DFT results

PBEsol on HSE06 geometries predicts that N at the O position next to Mg at the Al position in alpha-alumina (R-3c) (charge +1, spin 1/2, about C1 symmetry, nucleus: O with 4 Al at 1.84 to 2.01 Å, 2.59 Å from the atom with the most spin) has an isotropic hyperfine interaction with the oxygen-17 nucleus of -9.77 MHz, a ¹⁷O anisotropic HFCC A_aniso (A∥ = A_iso + 2A_aniso) of -9.35 MHz, a quadrupolar coupling constant χ of oxygen-17 of 1.84 MHz and an atomic spin population (Voronoi partitioning) of 0.055 electrons.

LDA predicts that monoclinic (P21/c) Hf0.25Zr0.75O2 with Ga on 6.25% of the cation sites and compensating vacancies on 1.56% of the O sites (stress-free, one quasi-random Zr23Hf7Ga2O63 cell) has a direction-averaged clamped-strain static permittivity of 18.9, a lowest eigenvalue of the clamped static dielectric tensor of 15.9, an intermediate principal component of the static permittivity tensor (clamped) of 19.7 and a maximum principal static dielectric constant, strain-clamped of 21.2.

DD-PBE0 on HSE06 geometries gives Be at the C position in 4H-silicon carbide (4H polytype, charge -1, spin 1/2, on the quasi-cubic site of C, about Cs symmetry, nucleus: Si with 4 C at 1.86 to 1.90 Å, 4.81 Å from the atom with the most spin, mean of 2 alike) (remark: the isotropic part lacks core polarization) a ²⁹Si a_iso of -7.87 MHz and a ²⁹Si dipolar hyperfine coupling T (A∥ = a_iso + 2T) of -1.04 MHz.

HSE06 ΔSCF on r²SCAN geometries predicts that an In atom (neighbours O at 2.06, 2.10, 2.15, 2.17 and 2.29 Å; nearest metal Ga at 2.96 Å; 3.76 Å from the defect) at an O vacancy (charge +2; the missing O was bonded to 3 Ga; nearest metals Ga at 2.0 Å, Ga at 2.2 Å, Ga at 2.3 Å, Ga at 3.2 Å and In at 3.5 Å) in a-InGaO (In:Ga = 1:1) (remark: not checked against measurements; a learned potential made the glass; without the cell's charged background, about 0.2 eV higher per unit of positive charge) has an EB(In 3d) − ⟨EB(In 3d, defect-free film)⟩ of 0.19 eV.

ωB97M-V/SMD//B3LYP-D4 predicts that the aqueous-phase germanium–silicon bond oxidation of GeH(SiH3)2-SiH3 (a model cluster for SiGe) with H2O2 as the oxidant and F⁻ present (stepwise oxidation mechanism, with 3 additional explicit waters, etchant as a preformed complex at 1 M) (remark: this method missed its lab check; the change with temperature is unreliable; ωB97M-V's barriers for Ge and SiGe are far above those from measured etch rates) has a largest free energy barrier at 80 °C measured from the reactants or any preceding minimum of 100.2 kJ mol⁻¹ and a common logarithm of the transition-state theory (TST) rate per bond per second with 1 molar pre-associated etchant at 80 °C of -2.0.

harmonic transition-state theory on RPBE//rev-vdW-DF2 predicts that IrCl(CO)3* → Ir(CO)3* + Cl* on Al/Ir-terminated IrAl(110) with 5.9 preadsorbed CH3 per nm² (simulation cell of 1.02 nm² in the surface plane) (remark: the saddle has no imaginary mode on a rigid slab; may be too fast, as any rise to the separated fragments isn't counted) has a log₁₀ of the forward rate constant kf (s⁻¹) at 200 °C of 7.4, a log₁₀ of the forward rate constant kf (s⁻¹) at 300 °C of 8.3, a log₁₀ of the forward rate constant kf (s⁻¹) at 400 °C of 9.0 and a log10 of the reactive sticking coefficient at 300 °C, neglecting site blocking by the layer of -9.2.

rev-vdW-DF2 with spin-orbit coupling predicts that a bilayer of α-In2Se3-type Ga2Te3 (fourfold side up) on α-In2Se3-type Ga2Te3 (fourfold side down) in AbBcA CaBbC stacking (anion positions in capital letters, lowest atomic plane first) (remark: not checked against measurements; rough, as the gap is nearly or fully closed; a layer's own planes slip at some shifts, so it may keep its form only by symmetry) has a valence-band maximum (VBM) at Γ vs. vacuum above the slab of -4.448 eV, a share of the VBM partial charge density in layer 1 from the bottom of 50 %, a share of the VBM partial charge density in layer 2 from the bottom of 50 %, an E_CBM(M) − E_vac (top side) of -4.578 eV, a layer-resolved CBM weight (layer 1, numbered bottom to top) of 50 % and a layer-resolved CBM weight (layer 2, numbered bottom to top) of 50 %.

GGA-PBEsol predicts that an adsorbed Ta monomer on Ir(111) stretched biaxially by 1.5% (remark: not checked against measurements) has a hopping diffusion barrier E_hop along the lowest-barrier direction of 0.597 eV.

rev-vdW-DF2 with HSE06 band edges predicts that Sb at the S position in ordered GeSe0.75S0.25 (P-1) (ordered structure, atoms exchanged with the bulk elements) (remark: not checked against measurements) has a defect formation energy at mid-gap of 1.44 eV and a defect charge state q (EF at midgap) of -1 e.

r²SCAN+rVV10 gives a bilayer of MoSiGeN4 (N-Si-N-Mo-N-Ge-N from the bottom) on WSi2N4 with its upper layer shifted 1/6 of the cell's long diagonal from AbBcBbA AbBcBbA stacking (sites lettered from the bottom, anions in capitals, strained to a common lattice, AbBcBbA BcCaCcB is at 1/3) (remark: not checked against measurements) an energy difference from the AbBcBbA BcCaCcB stacking of 40.18 meV per unit cell, an interlayer distance between facing atomic planes of 3.261 Å and an out-of-plane potential difference (top minus bottom, in vacuum) of -552.3 mV.

LDA gives an α-In2Se3-type monolayer of Al2S2Se (S-Al-Se-Al-S from the bottom) (relaxed from a polar start, fourfold metal below and sixfold above) (remark: not checked against measurements; another form is lower than the polar one) a valence-band maximum (VBM) vs. vacuum above the slab of -6.775 eV and a conduction band minimum relative to the top vacuum level of -5.486 eV.

r²SCAN+rVV10 gives the reaction SbH3(g) → SbH2* + H* (dissociative adsorption) at the two atoms of one dimer (bare Ge and bare Ge) on Cl/Ge(001)-(2×1), Cl-covered everywhere but the reaction site (2.56 nm² slab cell) (remark: this method missed its lab check on barriers) a barrier height referenced to the adsorbed state of 0.72 eV, a TS energy vs. separated reactants of -0.57 eV and a ΔE‡_rev of 1.62 eV.

r²SCAN on HSE06 geometries predicts that Si on Hf's site next to Si on Hf's site in monoclinic HfO2 (P21/c) (charge +1, spin 1/2, about C1 symmetry, nucleus: O with 3 Hf at 2.07 to 2.17 Å and 1 O at 2.13 Å, 2.13 Å from the atom with the most spin) (remark: in a test radical the isotropic part was over 25% off the all-electron value) has an isotropic hyperfine interaction with the oxygen-17 nucleus of -92.5 MHz and a ¹⁷O anisotropic HFCC A_aniso (A∥ = A_iso + 2A_aniso) of -71.6 MHz.

r²SCAN on r²SCAN+rVV10 geometries predicts that reacted SF4 (split into F2S (with no bond to the surface) and 2 × F (on Si)) on Si(100)-(2×1) with every dimer capped by one OH and one H, the OH groups aligned on one side of the row (adsorbate coverage of 0.85 per nm²) (remark: the surface is metastable, as it has a lower form; other products may be lower) has a change in vacuum level on adsorption (after minus before) of 0.29 eV.

r²SCAN+rVV10 predicts that ZrO2 with the monoclinic P21/c structure and dual cation substitution by Ge (6.25%) and Ti (6.25%) (zero external stress, random alloy modelled by one Zr28Ge2Ti2O64 SQS) (remark: not checked against measurements; the polar phase is strongly distorted) has a total energy difference with respect to the polar Pca2_1 polymorph of -22.9 meV per formula unit.

B2GP-PLYP-D3(BJ)//ωB97X-D3(BJ) predicts that the gas-phase dissociative electron attachment e⁻ + Co(vtms)(CO)2(NO) → Co(vtms)(CO)2 + NO⁻ (vtms: vinyltrimethylsilane) (remark: not checked against measurements; spin-contaminated) has a thermochemical threshold at 0 K of 1.08 eV.

HSE gives Ta at the Zr position next to Ca at the Zr position in monoclinic zirconia (charge -2, spin 1/2, about C1 symmetry, nucleus: Zr with 7 O at 2.06 to 2.27 Å, 3.43 Å from the atom with the most spin) (remark: not checked against measurements) a CQ(⁹¹Zr) of -23.6 MHz and an asymmetry parameter η of 0.11.

optB88-vdW on rev-vdW-DF2 geometries gives an ordered monolayer of the carboxylic acid C8H8O2 (R-COOH → RCOO* + H*, R = benzyl, H* on a surface anion) on clean Cu2O(111) (molecular coverage 3.23 nm⁻², 1 per periodic cell) (remark: this kind of calculation missed its lab check; such changes were mostly too negative; a non-stoichiometric surface may be more stable; protons moved, so the layer isn't quite the equation's product; includes a rearrangement of the surface) a ΔWF upon coating (vacuum-level offset, band bending not included) of -1.14 eV.

r²SCAN on PBEsol geometries gives Pd randomly substituted for Co in cobalt disilicide (CoSi2) (Fm-3m) (c = 2.9/100 per lattice site, or 9% relative to Co sites only) an electronic density of states at the Fermi energy, N(EF) of 0.28 states/(eV atom).

r²SCAN gives interstitial Fe in RuSi (Pm-3m) a Fe Bader charge of -0.81 e, a local magnetic moment on Fe of 0 μB, a relaxation volume of 20.2 Å³, a nearest Fe–Si separation of 2.05 Å and a nearest Fe–Ru separation of 2.08 Å.

r²SCAN gives a Zn atom (bonded to 4 O; 3.38 Å from the defect) at an O vacancy holding two H (charge +2; as one H on metal and a hydroxyl; the missing O was bonded to 2 In and 1 Ga; nearest metals Ga at 1.8 Å, In at 2.1 Å, In at 2.5 Å, Ga at 2.9 Å and Zn at 3.1 Å) in amorphous InGaZnO_x (In/Ga/Zn molar ratio 2/3/1) (remark: not checked against measurements; a learned potential made the glass; without the cell's charged background, about 0.2 eV higher per unit of positive charge; with the core hole its sign may differ) a ΔEB(Zn 1s, initial state) with respect to the pristine-film Zn average of 0.02 eV and an initial-state contribution to the Zn 1s binding energy shift, referenced to the same atom with no defect present of 0.41 eV.

HISS + one-dimensional multiphonon theory with HSE06 coupling gives Ni at the Si position in sinoite (disilicon dinitride oxide) (N↑ − N↓ equivalent to 5 μB at q = +1 and 4 μB at q = 0) (remark: the spin is unsure; near or past the s-wave limit, so it only shows fast capture; such values missed their lab check badly, and real capture can be far faster) a direct multiphonon hole capture cross-section at room temperature, charge state 0 of 3.4e-14 cm².

harmonic transition-state theory on rev-vdW-DF2 gives the surface dissociation step CH2CH* + * → CH2C* + H* on Al/Ru-terminated RuAl(110) (remark: this method missed its lab check on barriers) a log₁₀ of the forward rate constant kf (s⁻¹) at 200 °C of 10.8, a log₁₀ of the forward rate constant kf (s⁻¹) at 300 °C of 11.3, a log₁₀ of the forward rate constant kf (s⁻¹) at 400 °C of 11.6 and a base-10 logarithm of the per-site reverse rate constant in s⁻¹ at 300 °C and unit coverages of 6.4.

one-shot HSE06 on r²SCAN+rVV10 orbitals and geometries gives a freestanding (110)-oriented rutile TiO2 (P42/mnm) film 6 cation layers thick (1 Hf_Ti in a bare 2×1 cell of 38 Å², dopants in the first cation layer) (remark: not checked against measurements; one-shot gaps come out too wide in this compound; the k-mesh can miss a band edge) an electron affinity of the surface near the dopants of 4.57 eV, an EA (far face) of 4.36 eV and a calculated Eg (counting any surface states) of 3.97 eV.